First-principles data

We ran DFT (r2SCAN) on Ti₇MnAl₂₄ [#99] and found that its shear modulus is 90 GPa and its E-modulus is 213 GPa.